When LaRhN3 (Cmmm) is calculated with DFT (r2SCAN), the electrons per atom (filled shells, La 5d) is 1.5, the band centre from the Fermi level (filled shells, La 5d) is -3.01 eV, the electrons per atom (filled shells, La 4f) is 0.2, the band centre from the Fermi level (filled shells, La 4f) is -2.12 eV, the electrons per atom (filled shells, Rh 4d) is 7.7 and the band centre from the Fermi level (filled shells, Rh 4d) is -2.59 eV.

We ran r²SCAN with spin–orbit coupling on BiGaCl4 (C2/c) and found that its valence spin splitting is 0.00 meV, its valence spin splitting coefficient α is 0.00 eV Å, its conduction spin splitting is 0.00 meV and its conduction spin splitting coefficient α is 0.00 eV Å.

We ran DFT (r2SCAN) on Pu(NO2)3 (R3m) and found that its sizes of spin moments (with spin-orbit coupling, Pu) is 4.31 μB.

We ran DFT (r2SCAN) on RbRh3S5 (C2/m) and found that its energy above hull is 0.0 meV/atom, its cohesive energy is 4.29 eV/atom and its density is 5.28 g/cm³.

When Sc4CP (C2/c) is calculated with DFT (r2SCAN), the electrons per atom (filled shells, Sc 3d) is 1.8, the band centre from the Fermi level (filled shells, Sc 3d) is -1.77 eV, the electrons per atom (filled shells, C 2p) is 3.5, the band centre from the Fermi level (filled shells, C 2p) is -2.44 eV, the electrons per atom (filled shells, P 3p) is 4.1 and the band centre from the Fermi level (filled shells, P 3p) is -3.29 eV.

We ran DFT (r2SCAN) on CoRhPt6 (P4/mmm) and found that its interband ε2 (0.5 eV) is 122, its interband ε2 (0.75 eV) is 72, its interband ε2 (1 eV) is 55, its interband ε2 (1.25 eV) is 45, its interband ε2 (1.5 eV) is 37 and its interband ε2 (2 eV) is 28.

We ran DFT (r2SCAN) on Zr5TiGa3 (P63/mcm) and found that its largest spin moment within a sphere is 1.20 μB and its best other order less best altermagnet is -2.5 meV per magnetic atom.

We ran DFT (r2SCAN) on Zn2Ga8Al (C2/m) and found that its field gradient Vzz (Zn) is -3.73 ×10²¹ V/m², its field gradient's asymmetry (Zn) is 0.53, its quadrupole coupling size (Zn) is 11.0 MHz, its highest NQR line (Zn) is 3.14 MHz, its field gradient Vzz (Al) is -0.55 ×10²¹ V/m² and its field gradient's asymmetry (Al) is 0.59.

When YbYCl6 (C2) is calculated with r²SCAN+rVV10, the mean Bader basin volume (Yb) is 13.7 Å³, the mean Bader basin volume (Y) is 13.9 Å³ and the mean Bader basin volume (Cl) is 33.5 Å³.

We ran DFT (r2SCAN) on AcBiTiO6 (P-31c) and found that its electron density of states mass is 0.94 m_e, its effective density of conduction states at 300 K is 2.3e+19 per cm³, its distance to the next conduction band is 0.00 eV, its hole mass is 6.0 m_e, its hole density of states mass is 13 m_e and its effective density of valence states at 300 K is 1.2e+21 per cm³.

We ran DFT (r2SCAN) on SrAlTcO5 (C2/c) and found that its field gradient Vzz (Sr) is 9.43 ×10²¹ V/m², its field gradient's asymmetry (Sr) is 0.38, its quadrupole coupling size (Sr) is 69.5 MHz, its highest NQR line (Sr) is 11.5 MHz, its field gradient Vzz (Al) is 0.70 ×10²¹ V/m² and its field gradient's asymmetry (Al) is 0.01.

When Zr5C3As2 (R-3m) is calculated with DFT (r2SCAN), the mean Bader basin volume (Zr) is 12.7 Å³, the mean Bader basin volume (C) is 15.6 Å³ and the mean Bader basin volume (As) is 23.8 Å³.